(001) Pt$_3$Zn$_2$Ga surface (space group P4/mmm, No. 123); r²SCAN+rVV10; surface energy: 1.49 J/m^2
BeO (space group F$\bar{4}$3m, No. 216); HSE06 hybrid DFT; theoretical smallest direct gap: 9.52 eV; vs measured: BeO (wurtzite, P63mc): band gap = 10.5 eV (approximate value)
ZnGa$_5$Ge$_2$N$_8$ (space group P$\bar{4}$2m, No. 111); r2SCAN meta-GGA; modulus of rigidity: 91 GPa; tensile modulus: 233 GPa
Ca$_6$Pb$_2$ON (space group Fm$\bar{3}$m, No. 225), gap: HSE06, wavelength: 365, period: 100, width: 30, height: 150; r²SCAN, with independent particles; refractive index n of the film at 365 nm: 3.24; optical constant k of the film at 365 nm: 1.40
(112) ordered Zr$_{0.5}$Ti$_{0.5}$O$_2$ surface (space group I4$_1$/a, No. 88); r²SCAN+rVV10; surface energy: 1.51 J/m^2
(11$\bar{1}$) CsGe$_2$Br$_5$ surface (space group P1, No. 1); r2SCAN meta-GGA; surface energy: 0.09 J/m^2
(210) ordered BeGe$_{0.5}$Si$_{0.5}$N$_2$ surface (space group Pc, No. 7); r2SCAN meta-GGA; surface energy: 2.30 J/m^2
Cu$_3$WO$_6$ (space group Pa$\bar{3}$, No. 205), temperature: 300; Boltzmann equation in PET-OMat, on a structure that the potential relaxed and DFT didn't; directionally averaged lattice contribution to the thermal conductivity at room temperature (MLFF + BTE): 1.57 W/m-K; maximum directional lattice thermal conductivity κ$_{lat}$ at room temperature (BTE with MLIP force constants): 1.57 W/m-K; smallest eigenvalue of κ$_{lat}$ (ML potential, phonon BTE, T = 300 K): 1.57 W/m-K; ratio of largest to smallest principal lattice thermal conductivity at room temperature from the phonon Boltzmann equation with a machine-learnt potential: 1.00; directionally averaged lattice thermal conductivity κ$_L$ of the isotopically pure crystal at room temperature from the phonon BTE with an ML potential: 1.57 W/m-K; average phonon linewidth-to-frequency ratio at room temperature from the Boltzmann transport equation with a machine-learned interatomic potential: 5.27 %